Simulation summary

* (010) AsF6K surface [C2/m, monoclinic], slab thickness = 11.5 Å: r2SCAN+D4 surface energy σ 0.1 J m-2